{"compound": "K3PaV2Se6", "space_group": "C2/m", "method": "r2SCAN+rVV10", "VB1–VB2 splitting in the spin channel of the VBM [eV]": 0.00}
{"compound": "RaAgF4", "space_group": "I4/mcm, no. 140", "method": "r2SCAN meta-GGA", "VB1–VB2 splitting in the spin channel of the VBM [eV]": 0.00}
{"compound": "Sr2CaCu2O4Cl2", "space_group": "I4/mmm", "method": "r2SCAN meta-GGA", "VB1–VB2 splitting in the spin channel of the VBM [eV]": 0.00}